Computed values

When holes in Ag₅(AsO₄)F₂ (Amm2) is calculated with HSE06 + spin-orbit coupling, the thermopower at 600 K for a doping level of 1e+18 cm⁻³ is 736 μV/K, the thermopower at 600 K for a doping level of 1e+19 cm⁻³ is 538 μV/K, the thermopower at 600 K for a doping level of 1e+20 cm⁻³ is 340 μV/K and the thermopower at 600 K for a doping level of 1e+21 cm⁻³ is 144 μV/K.

We ran r2SCAN meta-GGA on ScInO₃ (R3̄) and found that its specific heat capacity at constant volume c_V (T = 298 K) is 0.469 J/(g K).

We ran PBEsol + spin-orbit coupling on CuAu-type NbIr and found that its resistivity ρ at 300 K is 17.0 μΩ·cm.

We ran r2SCAN+rVV10 on Ba₄CaSe₅ (R3̄m) (evaluated at temperature T = 300 K) and found that its lattice component of thermal conductivity (κ_l) is 3.8 W m-1 K-1, its lattice thermal conductivity κ_l in the absence of isotopic disorder is 3.8 W m-1 K-1, its polycrystalline lattice thermal conductivity (100 nm grain size) is 2.8 W m-1 K-1, its thermal diffusivity due to phonons is 3.2 mm²/s, its isochoric heat capacity Cv is 1.19 MJ/(m³ K) and its anharmonic phonon linewidth as a percentage of phonon frequency (weighted by heat capacity) is 1.2.

When Na₅NpO₆ (C2/m) (evaluated at temperature T = 300 K) is calculated with r2SCAN meta-GGA, the lattice component of thermal conductivity (κ_l) is 2.7 W m-1 K-1, the lattice thermal conductivity κ_l in the absence of isotopic disorder is 2.7 W m-1 K-1, the polycrystalline lattice thermal conductivity (100 nm grain size) is 2.1 W m-1 K-1, the thermal diffusivity due to phonons is 1.0 mm²/s, the isochoric heat capacity Cv is 2.70 MJ/(m³ K) and the anharmonic phonon linewidth as a percentage of phonon frequency (weighted by heat capacity) is 5.6.

When InAs₃O₉ (Cc) is calculated with r2SCAN meta-GGA (remark: signs depend on the cell's orientation), the 53 component of the linear electro-optic tensor r is 0.23 pm/V, the 21 component of the linear electro-optic tensor r is -0.22 pm/V, the 62 component of the linear electro-optic tensor r is 0.20 pm/V and the 31 component of the linear electro-optic tensor r is 0.19 pm/V.

We ran HSE06 hybrid DFT on silver(II) hexafluoroantimonate (P1̄) and found that its ε_inf is 2.29, its index of refraction (n) is 1.51, its birefringence Δn is 0.091, its below-bandgap Fresnel reflectance is 0.042 and its high-frequency polarizability α_∞ is 14.7 Å³ per formula unit.

When ZnBe₂Se₃ (Cc) is calculated with r2SCAN meta-GGA, the root-mean-square displacement of selenium atoms along a at 298 K is 0.080 Å, the root mean square displacement (RMSD) of Se along the crystallographic b axis at 298 K is 0.080 Å and the r.m.s. amplitude of thermal vibration of Se along the c-axis at T = 298 K is 0.082 Å.

When SrGeOS (Pbcm) (evaluated at temperature T = 600 K) is calculated with r2SCAN meta-GGA, the lattice component of thermal conductivity (κ_l) is 2.6 W m-1 K-1, the lattice thermal conductivity κ_l in the absence of isotopic disorder is 2.6 W m-1 K-1, the polycrystalline lattice thermal conductivity (100 nm grain size) is 2.0 W m-1 K-1, the thermal diffusivity due to phonons is 1.4 mm²/s, the isochoric heat capacity Cv is 1.84 MJ/(m³ K) and the anharmonic phonon linewidth as a percentage of phonon frequency (weighted by heat capacity) is 4.6.

When Ga₂TeSe₂ (Cc) (evaluated at temperature T = 600 K) is calculated with r2SCAN+rVV10, the 3rd-order/2nd-order force ratio in percent for thermal displacements with classical statistics is 26, the percent of heat-carrying phonon scattering due to four-phonon processes is 29 and the percentage of lattice thermal conductivity from wave-like tunnelling is 9.

We ran r2SCAN+rVV10 on CsLaZnTe₃ (Cmcm) (evaluated at temperature T = 300 K) and found that its lattice component of thermal conductivity (κ_l) is 0.87 W m-1 K-1, its lattice thermal conductivity κ_l in the absence of isotopic disorder is 0.88 W m-1 K-1, its polycrystalline lattice thermal conductivity (100 nm grain size) is 0.74 W m-1 K-1, its thermal diffusivity due to phonons is 0.82 mm²/s, its isochoric heat capacity Cv is 1.06 MJ/(m³ K) and its anharmonic phonon linewidth as a percentage of phonon frequency (weighted by heat capacity) is 3.1.

We ran r2SCAN+U on Ni(VO)2(PO4)2·4H2O (I4/m) and found that its specific heat capacity at constant volume c_V (T = 298 K) is 0.823 J/(g K).

We ran r2SCAN meta-GGA on BaCaCuO₃ (C2/m) (evaluated at temperature T = 600 K) and found that its lattice thermal conductivity along the a axis within a single 100 nm grain is 1.9 W m-1 K-1, its single-grain lattice thermal conductivity κ_l (b axis, 100 nm grain) is 2.4 W m-1 K-1 and its c-axis κ_ph within one 100 nm crystallite is 1.4 W m-1 K-1.

We ran r2SCAN and r2SCAN+rVV10 on half-Heusler LiMgBi (F4̄3m) and found that its static relative permittivity is 14.3.

When BaCu₆As₂ (P4/mmm) is calculated with r2SCAN meta-GGA (remark: has imaginary modes; without LO-TO splitting), the highest-frequency Γ mode without LO–TO splitting is 250 cm-1.

We ran r2SCAN meta-GGA on α-ruthenium tetraphosphide (P2₁/c) (evaluated at temperature T = 300 K) and found that its frequency below which phonons contribute 50% of κ_L is 100 cm-1 and its frequency below which phonons contribute 90% of κ_L is 210 cm-1.

We ran r2SCAN meta-GGA on BaZn₃(BO₃)₂F₂ (P3̄) (evaluated at temperature T = 300 K) and found that its lattice thermal conductivity along the a axis within a single 100 nm grain is 2.0 W m-1 K-1, its single-grain lattice thermal conductivity κ_l (b axis, 100 nm grain) is 2.0 W m-1 K-1 and its c-axis κ_ph within one 100 nm crystallite is 1.3 W m-1 K-1.

We ran r2SCAN meta-GGA on In₇AlAs₈ (F4̄3m) and found that its slope of the VB edge energy vs. temperature at room temperature in a fixed cell is 0.14 meV/K, its zero-point shift ΔE_VBM without lattice expansion is 19 meV and its valence band edge shift at room temperature (fixed lattice) is 52 meV.

We ran r2SCAN+rVV10 on RbHoS₂ (R3̄m) (evaluated at temperature T = 300 K) and found that its phononic part of the thermal conductivity for heat flow along the crystallographic a axis is 5.6 W m-1 K-1, its LTC along the b-axis is 5.6 W m-1 K-1 and its c-axis lattice thermal conductivity is 3.1 W m-1 K-1.

When beta-elemental tantalum (P4₂/mnm) (evaluated at temperature T = 300 K) is calculated with r2SCAN meta-GGA, the 3rd-order/2nd-order force ratio in percent for thermal displacements with classical statistics is 9, the percent of heat-carrying phonon scattering due to four-phonon processes is 3 and the percentage of lattice thermal conductivity from wave-like tunnelling is 3.

We ran r2SCAN and PBEsol+U on PdCrSnO₆ (P4₂nm) (remark: signs depend on the cell's orientation) and found that its e15 is -0.56 C/m2, its e31 is -0.10 C/m2 and its e33 is 0.11 C/m2.

We ran r2SCAN+rVV10 on Ba₂MgAs₂ (Cmc2₁) and found that its root-mean-square displacement of barium atoms along a at 298 K is 0.103 Å, its root mean square displacement (RMSD) of Ba along the crystallographic b axis at 298 K is 0.111 Å, its r.m.s. amplitude of thermal vibration of Ba along the c-axis at T = 298 K is 0.110 Å, its root-mean-square displacement of magnesium atoms along a at 298 K is 0.098 Å, its root mean square displacement (RMSD) of Mg along the crystallographic b axis at 298 K is 0.112 Å and its r.m.s. amplitude of thermal vibration of Mg along the c-axis at T = 298 K is 0.120 Å.

When SbO₂F (C2/c) is calculated with r2SCAN meta-GGA, the phonon cut-off frequency ν_max is 905 cm-1, the highest longitudinal-optic mode frequency at the Brillouin zone centre is 905 cm-1, the average phonon frequency is 368 cm-1, the first-moment Debye temperature is 706 K, the width of the widest forbidden frequency range between phonon bands is 50 cm-1 and the zero-point energy (ZPE) is 68.4 meV atom⁻¹.

We ran PBEsol + spin-orbit coupling on YMg₂ZrAu₄ (P4/mmm) and found that its ω_p is 4.9 eV, its root-mean-square Fermi velocity is 0.56 ×10⁶ m/s, its electronic density of states N(E_F) for both spin directions is 0.57 per eV per atom, its λ is 0.79, its transport e-ph coupling strength (λ_tr) is 0.81 and its energy below which phonons contribute 50% of the transport coupling constant λ_tr is 5.0 meV.

We ran r2SCAN+rVV10 on Bi₆TeO₁₂ (R3̄) (evaluated at temperature T = 300 K) and found that its Λ_median of heat-carrying phonons is 23 nm, its κ-weighted median phonon speed is 2.0 km s⁻¹ and its median heat-carrier lifetime is 9.9 ps.

We ran r2SCAN + spin-orbit coupling on holes in Ca5Al2Sb6 (Pbam) (remark: The undoped crystal's own electrons and holes change the coefficient by 10 μV/K or more up to 10¹⁹ per cm³ at 600 K and up to 10²⁰ at 900 K, and the second set's often at heavier doping and lower temperature too. Those values hang on the gap, and on giving electrons and holes the same relaxation time. r2SCAN usually makes a gap too narrow. HSE06 gives these bands a gap of 0.55 eV) and found that its thermopower at 900 K for a doping level of 1e+18 cm⁻³ is 39 μV/K, its thermopower at 900 K for a doping level of 1e+19 cm⁻³ is 103 μV/K, its thermopower at 900 K for a doping level of 1e+20 cm⁻³ is 205 μV/K and its thermopower at 900 K for a doping level of 1e+21 cm⁻³ is 43 μV/K.

When negative charge carriers (e⁻) in Cd₄SeS₃ (R3m) is calculated with HSE06 + spin-orbit coupling, the thermopower at 900 K for a doping level of 1e+18 cm⁻³ is -404 μV/K, the thermopower at 900 K for a doping level of 1e+19 cm⁻³ is -215 μV/K and the thermopower at 900 K for a doping level of 1e+20 cm⁻³ is -77 μV/K.

We ran HSE06 + spin-orbit coupling on negative charge carriers (e⁻) in Na₄Ti₅O₁₂ (C2/m) and found that its thermopower at room temperature for a doping level of 1e+18 cm⁻³ is -723 μV/K, its thermopower at room temperature for a doping level of 1e+19 cm⁻³ is -525 μV/K, its thermopower at room temperature for a doping level of 1e+20 cm⁻³ is -327 μV/K and its thermopower at room temperature for a doping level of 1e+21 cm⁻³ is -129 μV/K.

We ran r2SCAN meta-GGA on Ag2MgSiS4 (I-42m) (at 300 K) and found that its lattice thermal conductivity along the a axis within a single 100 nm grain is 1.2 W m-1 K-1, its single-grain lattice thermal conductivity κ_l (b axis, 100 nm grain) is 1.2 W m-1 K-1 and its c-axis κ_ph within one 100 nm crystallite is 0.57 W m-1 K-1.

When Rb₂CaCd₂O₄ (C2/m) is calculated with r2SCAN meta-GGA, the root-mean-square displacement of cadmium atoms along a at 298 K is 0.112 Å, the root mean square displacement (RMSD) of Cd along the crystallographic b axis at 298 K is 0.094 Å, the r.m.s. amplitude of thermal vibration of Cd along the c-axis at T = 298 K is 0.108 Å, the root-mean-square displacement of oxygen atoms along a at 298 K is 0.110 Å, the root mean square displacement (RMSD) of O along the crystallographic b axis at 298 K is 0.100 Å and the r.m.s. amplitude of thermal vibration of O along the c-axis at T = 298 K is 0.105 Å.

We ran r2SCAN+rVV10 and HSE06 on MgMnSe₂ (P4̄m2) (remark: signs depend on the cell's orientation) and found that its e15 is -0.20 C/m2 and its e31 is -0.16 C/m2.

We ran r2SCAN+rVV10 on Ba₂HfSe₂S₂ (I4/mmm) and found that its ΔE_f is -2.22 eV/atom.